[a mean-field microkinetic model on r2SCAN+rVV10//rev-vdW-DF2 (worse than guessing on published processes)] Ir(CH2CHCH2)3/H2O2 thermal ALD process for Ir on Ir(111), doses: 10 Pa for 2 s then 100 Pa for 10 s, with 5 s purges (remark: this model missed its lab check; the precursor already loosens a ligand as it lands; the model has no sink for the precursor's carbon, so any that stays limits growth; unlimited, CVD-like growth from an endless supply of gas, with solid C favoured): net per-cycle Ir growth at 400 °C = 4.1 atoms/nm²
[a mean-field microkinetic model on RPBE//rev-vdW-DF2 (worse than guessing on published processes)] thermal ALD of IrSi on Si-terminated IrSi(011) (axes b < a < c) from IrCp(CO)2, then Si2Cl6, then H2, doses: 10 Pa for 2 s then 100 Pa for 10 s then 100 Pa for 10 s, with 5 s purges (remark: this model missed its lab check; growth from the precursor alone may be false; the precursor already loosens a ligand as it lands; the model has no sink for the precursor's carbon, so any that stays limits growth; no growth of IrSi; that may be false, as this functional puts deposition too far uphill; not yet steady): net per-cycle Ir growth at 100 °C = 0.00 atoms/nm², net per-cycle Si growth at 100 °C = 0.00 atoms/nm²